Relaxed structures from a DFT study of these cases:
- P on Si's site with added H near the interface of SiO2 on the polar faces of 4H-SiC
- P on Si's site near the interface of SiO2 on the polar faces of 4H-SiC

They can include metastable forms and reference structures, such as a clean host or a free molecule. Learned potentials proposed many of the starting structures, and made any amorphous part.

A periodic cell (C91H8O63PSi119, net moment 1 μB), relaxed in HSE06:
282
Lattice="11.0972 0 0 -0.4268 11.089 0 -0.8096 0.6209 25.9901" pbc="T T T"
C 4.059 4.633 0.51
C 3.167 7.623 0.632
C 7.965 1.046 0.742
C 4.936 1.633 0.658
C 0.97 5.299 0.731
C 6.155 6.862 0.709
C 8.273 9.03 0.71
C 10.851 0.113 0.776
C 1.888 2.381 0.771
C 10.015 3.051 0.801
C 7.034 3.89 0.787
C 9.185 6.067 0.812
C 0.182 8.289 0.813
C 5.306 9.816 0.79
C 2.318 10.56 0.769
Si 3.629 2.897 1.242
Si 2.752 5.85 1.179
Si 5.736 5.128 1.299
Si 4.875 8.085 1.337
Si 7.035 10.326 1.28
Si 1.46 0.662 1.39
Si 6.599 2.175 1.36
Si 0.608 3.578 1.396
Si 8.738 4.319 1.399
Si -0.225 6.583 1.444
Si 7.854 7.32 1.355
Si 1.895 8.818 1.35
Si 9.981 9.499 1.385
Si 4.035 11.042 1.369
Si 9.634 1.365 1.509
C 2.752 5.842 3.13
C 6.597 2.152 3.243
C 3.622 2.898 3.167
C 5.729 5.111 3.199
C 7.877 7.318 3.236
C 4.879 8.071 3.22
C 1.907 8.804 3.236
C 7.036 10.313 3.197
C 4.037 11.036 3.246
C 1.47 0.668 3.267
C 9.604 1.388 3.341
C 0.621 3.609 3.271
C 8.737 4.357 3.27
C -0.22 6.57 3.295
C 10.001 9.521 3.264
Si 5.312 3.387 3.846
Si 2.342 4.125 3.827
Si 4.45 6.339 3.825
Si 6.594 8.571 3.836
Si 6.173 0.43 3.865
Si 3.187 1.179 3.858
Si 0.212 1.896 3.927
Si 8.3 2.634 3.897
Si 10.446 4.843 3.898
Si 7.439 5.594 3.857
Si 1.498 7.071 3.854
Si 9.583 7.803 3.89
Si 3.608 9.307 3.866
Si 0.621 10.025 3.881
Si 8.728 10.751 3.904
C 5.316 3.38 5.743
C 2.344 4.124 5.737
C 7.445 5.595 5.747
C 4.457 6.341 5.728
C 1.494 7.073 5.748
C 6.594 8.565 5.734
C 6.173 0.42 5.754
C 3.187 1.173 5.756
C 0.204 1.897 5.799
C 8.3 2.634 5.776
C 10.444 4.849 5.775
C 9.587 7.807 5.77
C 3.61 9.305 5.758
C 0.626 10.029 5.771
C 8.729 10.757 5.783
Si 1.486 0.668 6.399
Si 9.582 1.4 6.393
Si 6.589 2.141 6.381
Si 3.616 2.892 6.384
Si 0.64 3.628 6.389
Si 8.73 4.362 6.38
Si 5.734 5.108 6.362
Si 2.764 5.844 6.38
Si -0.216 6.578 6.375
Si 7.869 7.325 6.362
Si 4.887 8.067 6.363
Si 1.91 8.797 6.387
Si 10.017 9.531 6.394
Si 7.018 10.28 6.39
Si 4.04 11.028 6.386
C 5.732 5.108 8.245
C 7.869 7.332 8.238
C 1.486 0.67 8.282
C 9.582 1.4 8.267
C 6.587 2.133 8.265
C 3.619 2.884 8.277
C 0.642 3.628 8.268
C 8.733 4.361 8.257
C 2.761 5.844 8.274
C -0.214 6.581 8.252
C 4.89 8.066 8.254
C 1.911 8.797 8.277
C 10.021 9.536 8.273
C 7.018 10.284 8.276
C 4.039 11.026 8.281
Si 9.163 6.108 8.844
Si 7.878 0.922 8.913
Si 4.891 1.657 8.94
Si 1.916 2.4 8.917
Si 10.032 3.12 8.878
Si 7.005 3.861 8.856
Si 4.032 4.607 8.908
Si 1.055 5.349 8.912
Si 6.165 6.831 8.872
Si 3.194 7.567 8.907
Si 0.202 8.298 8.901
Si 8.305 9.053 8.881
Si 5.311 9.787 8.903
Si 2.337 10.525 8.909
Si -0.655 11.268 8.899
C 10.036 3.115 10.75
C 6.996 3.852 10.713
C 9.157 6.119 10.703
C 7.883 0.923 10.823
C 1.918 2.404 10.81
C 4.031 4.608 10.801
C 1.054 5.346 10.814
C 6.163 6.832 10.761
C 3.202 7.571 10.816
C 0.201 8.288 10.792
C 8.307 9.058 10.763
C 5.313 9.788 10.806
C 2.337 10.524 10.795
C -0.655 11.273 10.781
C 4.894 1.654 10.87
Si 8.717 4.373 11.22
Si 7.872 7.321 11.346
Si 1.48 0.677 11.398
Si 9.598 1.416 11.445
Si 0.621 3.619 11.449
Si 5.76 5.093 11.377
Si 2.767 5.843 11.442
Si -0.256 6.551 11.416
Si 4.913 8.064 11.423
Si 1.906 8.801 11.411
Si 10.026 9.543 11.377
Si 7.026 10.279 11.393
Si 6.622 2.167 11.475
Si 3.606 2.903 11.491
Si 4.028 11.004 11.47
C 8.687 4.405 12.969
C 5.769 5.087 13.221
C 7.848 7.371 13.224
C 1.484 0.676 13.253
C 2.784 5.879 13.344
C -0.295 6.512 13.321
C 1.903 8.794 13.284
C 10.035 9.543 13.25
C 7.011 10.237 13.306
C 9.595 1.411 13.374
C 6.657 2.166 13.413
C 3.6 2.919 13.448
C 0.609 3.615 13.355
C 4.983 8.078 13.401
C 4.028 10.982 13.394
Si 9.591 7.809 13.824
Si 3.163 1.153 13.947
Si 5.367 3.419 13.949
Si 10.237 4.717 13.926
Si 7.529 5.523 13.919
Si 4.553 6.288 13.908
Si 1.415 7.076 13.892
P 6.675 8.55 13.866
Si 0.637 10.047 13.868
Si 8.757 10.761 13.894
Si 6.162 0.436 13.972
Si 0.222 1.882 13.981
Si 8.443 2.852 13.967
Si 2.264 4.193 14.016
Si 3.568 9.233 14.037
C 9.27 3.889 15.294
H 1.272 7.164 15.339
O 6.925 8.575 15.441
O 4.772 6.179 15.534
O 9.478 7.927 15.451
O 0.678 10.199 15.514
O 8.695 10.495 15.527
O 6.069 0.386 15.585
O 2.962 1.014 15.576
O 0.435 1.637 15.634
O 5.512 3.637 15.577
O 2.004 4.484 15.631
O 3.347 8.935 15.646
Si 8.443 8.992 16.079
Si 1.535 0.535 16.2
H 9.485 3.754 16.344
Si 5.213 4.936 16.494
H 10.365 1.764 17.073
Si 2.413 5.13 17.069
O 2.43 6.748 17.072
Si 3.073 8.236 17.105
Si 6.2 0.712 17.151
O 7.421 1.74 17.337
O 3.897 4.585 17.377
O 8.613 8.901 17.645
O 4.859 1.417 17.734
O 6.268 5.304 17.654
O 4.523 8.162 17.799
O 1.223 11.488 17.801
O 9.992 1.521 17.93
O 6.046 10.366 17.867
O 2.085 9.099 18.053
O 1.519 4.586 18.303
Si 8.584 2.127 18.387
O 8.687 3.743 18.544
O 8.914 6.462 18.712
Si 5.544 9.047 18.666
Si 8.338 7.958 18.93
Si 1.473 10.321 18.923
Si 4.539 2.203 19.12
O 6.735 8.046 19.098
Si 5.856 5.026 19.235
O 2.982 2.601 19.258
O 5.482 3.464 19.367
Si 8.664 5.053 19.49
Si 1.881 3.711 19.63
O 0.06 10.016 19.632
H 4.794 5.899 19.723
O 8.166 1.412 19.777
O 4.818 9.547 19.999
O 7.19 5.214 20.137
O 0.518 3.018 20.161
O 9.04 8.604 20.214
O 2.489 10.67 20.157
O 4.948 1.162 20.277
O 9.764 4.849 20.649
Si 4.036 10.773 20.674
Si 10.087 9.68 20.794
O 2.435 4.647 20.862
Si 8.674 1.145 21.278
Si -0.521 3.594 21.274
O 9.251 10.96 21.316
O 9.543 2.446 21.716
O 1.058 6.682 21.756
O -0.243 8.99 22.042
O 7.352 0.927 22.209
Si 1.657 5.23 22.165
O 4.508 10.692 22.221
O 0.414 4.203 22.471
Si 0.2 7.623 22.753
Si 5.623 11.528 23.065
O 9.979 6.784 23.219
O 2.534 5.481 23.503
O 5.23 1.57 23.846
O 1.151 7.921 24.034
O 8.835 4.46 24.127
O 4.125 3.699 24.243
O 9.758 2.032 24.334
O 5.071 5.996 24.321
O 3.935 8.188 24.283
O 6.676 8.246 24.302
O 2.379 10.117 24.349
O 6.162 10.647 24.295
O 2.631 1.583 24.382
O 8.71 10.379 24.357
O 0 11.251 24.351
Si 9.596 5.875 24.49
Si 3.678 5.172 24.612
Si 4.084 2.203 24.763
Si 5.316 7.516 24.833
Si 2.438 8.563 24.772
Si 7.313 9.675 24.846
Si 1.5 11.324 24.918
Si 9.632 11.63 24.905
Si 8.8 3.121 25.068
O -0.094 5.668 25.31
O 7.451 2.141 25.357
O 8.558 6.762 25.371
H 0.996 3.011 25.667
H 6.255 4.498 25.683
H -0.647 8.864 25.709
H 4.468 10.449 25.688
